We ran DFT (r2SCAN) on Mg2Zn3CdSe2Te4 (space group C2) and found that its average volume per atom is 29.0 Å³/atom.